First-principles data

Calculations on crystalline NbRh on amorphous HfO2 with DFT (r2SCAN) (remark: a learned potential made the glass) yield a work function of the parted electrode of 4.213 eV and a unrelaxed work of separation of 3.272 J/m².

Calculations on Pb3Ir on an a-ZrO2 substrate with DFT (r2SCAN) (remark: a learned potential made the glass) yield a work function of the parted electrode of 3.867 eV and a unrelaxed work of separation of 0.216 J/m².

With DFT (r2SCAN), we obtain for largely disordered Ni3La on an a-ZrO2 substrate, with 7 O/nm² at the interface (remark: a learned potential made the glass) a work function of the parted electrode of 3.028 eV.

With DFT (r2SCAN), we obtain for MgPt on an a-HfSiO4 substrate (remark: a learned potential made the glass) a work function of the parted electrode of 3.400 eV and a unrelaxed work of separation of 1.440 J/m².

With DFT (r2SCAN), we obtain for crystalline PtW on an a-ZrO2 substrate, with 7 O/nm² at the interface (remark: a learned potential made the glass) a work function of the parted electrode of 6.184 eV and a unrelaxed work of separation of 2.615 J/m².

Calculations on Os3Ru on an a-HfO2 substrate with DFT (r2SCAN) (remark: a learned potential made the glass) yield a work function of the parted electrode of 4.747 eV and a unrelaxed work of separation of 2.103 J/m².

With DFT (r2SCAN), we obtain for crystalline MoAlN2 on an a-ZrO2 substrate, with 4.5 O/nm² at the interface (remark: a learned potential made the glass) a work function of the parted electrode of 6.073 eV.

With DFT (r2SCAN), we obtain for crystalline W3ZrN4 on an a-HfSiO4 substrate, with 2 O/nm² at the interface (remark: a learned potential made the glass) a work function of the parted electrode of 5.397 eV and a unrelaxed work of separation of 1.422 J/m².

Calculations on crystalline Zr3MoN4 on an a-HfSiO4 substrate with DFT (r2SCAN) (remark: a learned potential made the glass) yield a work function of the parted electrode of 2.441 eV and a unrelaxed work of separation of 1.581 J/m².

Calculations on crystalline W3TiN4 on an a-ZrO2 substrate with DFT (r2SCAN) (remark: a learned potential made the glass) yield a work function of the parted electrode of 3.625 eV and a unrelaxed work of separation of 2.678 J/m².

With DFT (r2SCAN), we obtain for crystalline W3ZrN4 on an a-Al2O3 substrate, with 2 O/nm² at the interface (remark: a learned potential made the glass) a work function of the parted electrode of 5.182 eV and a unrelaxed work of separation of 1.687 J/m².

With DFT (r2SCAN), we obtain for largely disordered AlZn on an a-HfO2 substrate, with 2 O/nm² at the interface (remark: a learned potential made the glass) a work function of the parted electrode of 4.689 eV and a unrelaxed work of separation of 2.601 J/m².